Calculated properties

| Formula | Case | Theory | Remark | Result |
|---|---|---|---|---|
| O–H⁺ bonded proton at the (100)-plane 180° domain wall in Pca2₁ orthorhombic Hf0.5Zr0.5O2 | with the tetragonal pattern reversed and the polar layers in register, cations ordered in planes that alternate along c, charge +1, defect at (0.25, 0.75, 0.25) of the non-polar parent's cell, 3-fold O site, one defect per 51 Å² of wall | PBEsol on r²SCAN+rVV10 geometries | not checked against measurements; uncorrected for its images' field, which can attract the wall | binding energy of the defect to the domain wall, positive for attraction 0.335 eV; absolute value of the defect energy difference between the two domains 0.004 eV |
| substitutional Sc on the Al site at the 180° domain wall lying in the (10-10) plane of wurtzite AlN | the zigzag inversion boundary IDB*, at +2% biaxial strain across the polar axis, charge 0, one defect per 93 Å² of wall | PBEsol on r²SCAN+rVV10 geometries | not checked against measurements | binding energy of the defect to the domain wall, positive for attraction 0.134 eV; absolute value of the defect energy difference between the two domains 0.000 eV |
| substitutional Al on the Hf site with a paired O vacancy at the 180° domain boundary on the (010) plane in polar Pca2₁ HfO2 | with the tetragonal pattern reversed and the polar layers in register, which is locally Pbca, charge +1, defect at (0, 0, 0) and (0.25, -0.25, -0.25) of the non-polar parent's cell, 3-fold O site, one defect per 53 Å² of wall | PBEsol on r²SCAN+rVV10 geometries | not checked against measurements; uncorrected for its images' field, which can attract the wall | binding energy of the defect to the domain wall, positive for attraction -0.016 eV; absolute value of the defect energy difference between the two domains 0.272 eV |
| a vacancy of O at the 180° domain wall on (100) in polar orthorhombic (Pca21) Hf0.5Zr0.5O2 | with the tetragonal pattern kept and the polar layers in register, cations ordered in planes that alternate along c, charge +2, defect at (0.25, 0.75, 0.25) of the non-polar parent's cell, 3-fold O site, one defect per 51 Å² of wall | r²SCAN+rVV10 | not checked against measurements; the defect changes its form as the wall passes; a layer can be half reversed, so the wall's places are only nominal; the periodic cell distorts the wall's potential step; the wall slides freely from some places; the fixed cell favours places midway through a step; uncorrected for its images' field, which can attract the wall | binding energy of the defect to the domain wall, positive for attraction 0.857 eV |
| scandium replacing gallium paired with oxygen replacing nitrogen at the 180-degree domain wall on (21-30) in wurtzite GaN | an IDB* with a kink every 2½ cells, whose step moves those kinks, charge +1, defect at (0.333, 0.667, 0) and (-0.333, 0.333, 0) of the non-polar parent's cell, one defect per 87 Å² of wall | LDA on r²SCAN+rVV10 geometries | not checked against measurements; uncorrected for its images' field, which can attract the wall | binding energy of the defect to the domain wall, positive for attraction 0.301 eV; absolute value of the defect energy difference between the two domains 0.000 eV |
| Y in place of Hf paired with a vacancy of O at the 180° domain wall on (010) in polar orthorhombic (Pca21) HfO2 | with the tetragonal pattern kept and the polar layers in register, charge +1, defect at (0, 0, 0) and (-0.25, -0.25, 0.25) of the non-polar parent's cell, 3-fold O site, one defect per 53 Å² of wall | PBEsol on r²SCAN+rVV10 geometries | not checked against measurements; the wall slides freely from some places; uncorrected for its images' field, which can attract the wall | binding energy of the defect to the domain wall, positive for attraction 1.154 eV |
| F in place of O at the 180° domain wall on (100) in tetragonal PbTiO3 | with a and b clamped to SrTiO3, charge +1, defect at (0.5, 0, 0.5) of the non-polar parent's cell, one defect per 65 Å² of wall | LDA on r²SCAN+rVV10 geometries | not checked against measurements; uncorrected for its images' field, which can attract the wall | binding energy of the defect to the domain wall, positive for attraction 0.099 eV; absolute value of the defect energy difference between the two domains 0.001 eV |
| Mg in place of Ga paired with Hf in place of Ga at the 180° domain wall on (10-10) in wurtzite GaN | the zigzag inversion boundary IDB*, charge 0, defect at (0.333, 0.667, 0) and (-0.333, 0.333, -0.5) of the non-polar parent's cell, one defect per 99 Å² of wall | PBEsol on r²SCAN+rVV10 geometries | not checked against measurements; a deeper place may be missing | binding energy of the defect to the domain wall, positive for attraction 0.104 eV |
| B_Al–Sc_Al defect pair at the (11-20) 180° domain wall in wurtzite AlN | the armchair inversion boundary, charge 0, defect at (0.333, 0.667, 0) and (-0.667, -0.333, 0) of the non-polar parent's cell, one defect per 107 Å² of wall | PBEsol on r²SCAN+rVV10 geometries | not checked against measurements | binding energy of the defect to the domain wall, positive for attraction 0.233 eV; absolute value of the defect energy difference between the two domains 0.000 eV |
| nitrogen vacancy located in the (10-10) 180° domain wall of wurtzite-structure AlN | the zigzag inversion boundary IDB*, at -2% biaxial strain across the polar axis, charge +1, one defect per 92 Å² of wall | PBEsol on r²SCAN+rVV10 geometries | not checked against measurements; uncorrected for its images' field, which can attract the wall | binding energy of the defect to the domain wall, positive for attraction 0.244 eV; absolute value of the defect energy difference between the two domains 0.000 eV |
| substitutional La on the Ga site at the 180° domain wall lying in the (21-30) plane of wurtzite GaN | an IDB* with a kink every 2½ cells, whose step moves those kinks, charge 0, one defect per 87 Å² of wall | r²SCAN+rVV10 | not checked against measurements | binding energy of the defect to the domain wall, positive for attraction 0.175 eV; absolute value of the defect energy difference between the two domains 0.000 eV |
| magnesium replacing aluminum paired with oxygen replacing nitrogen at the 180-degree domain wall on (21-30) in wurtzite AlN | an IDB* with a kink every 2½ cells, whose step moves those kinks, charge 0, defect at (0.333, 0.667, 0) and (0.333, 0.667, -0.5) of the non-polar parent's cell, one defect per 82 Å² of wall | LDA on r²SCAN+rVV10 geometries | not checked against measurements | binding energy of the defect to the domain wall, positive for attraction 0.091 eV; absolute value of the defect energy difference between the two domains 0.490 eV |